{"formula": "the reaction CH3OH* → CH2OH* + H* on Mo(110) precovered with 10.7 F per nm²", "case": "1.12 nm² cell", "xc": "harmonic transition-state theory on r²SCAN+rVV10//rev-vdW-DF2", "remark": "the same calculation in rev-vdW-DF2 missed its lab check on clean surfaces' barriers; the layer has a lower arrangement that the search missed; the barrier may be too high, as the path starts above the reactants' lowest state; counts from the reactant's rearranged layer; the top may be too high, as its layer is in a higher form than the reactant's; any barrier to entering the layer is left out", "decadic logarithm of the reactive sticking coefficient at 300 °C in the absence of blocking by the layer": -2.2}
{"formula": "the reaction Ru(EtCp)2* → Ru(cyclo[C(CHCH3)CHCHCHCH])(EtCp)* + H* on Ru(0001) precovered with 5.0 H per nm²", "case": "1.59 nm² cell", "xc": "harmonic transition-state theory on r²SCAN+rVV10//rev-vdW-DF2", "remark": "the same calculation in rev-vdW-DF2 missed its lab check on clean surfaces' barriers; the search may have missed a lower arrangement of the layer; any barrier to entering the layer is left out; may be too fast, as any rise to the separated fragments isn't counted", "decadic logarithm of the reactive sticking coefficient at 300 °C in the absence of blocking by the layer": 0.0}
{"formula": "dissociation step *RhCl(PF3)2 → *RhCl(PF3) + *PF3 on Cl/Rh(111) with 2.5 Cl atoms per nm² already on the surface", "case": "1.57 nm² cell", "xc": "harmonic transition-state theory on rev-vdW-DF2", "remark": "this method missed its lab check on clean surfaces' barriers; no saddle, as the path falls straight to the products; may be too fast, as any rise to the separated fragments isn't counted", "decadic logarithm of the reactive sticking coefficient at 300 °C in the absence of blocking by the layer": 0.0}
{"formula": "CH3CH2OH* → CH2CH2OH* + H* on Ir(111) already carrying 11.6 × 10¹⁴ F adatoms/cm²", "case": "1.03 nm² cell", "xc": "harmonic transition-state theory on RPBE//rev-vdW-DF2", "remark": "any barrier to entering the layer is left out", "decadic logarithm of the reactive sticking coefficient at 300 °C in the absence of blocking by the layer": -4.2}